Calculated properties

- OsTe2 [Pnnm]: DFT (r2SCAN) share of the lattice thermal conductivity in r2SCAN at 300 K that is left in grains of 50 nm 36 %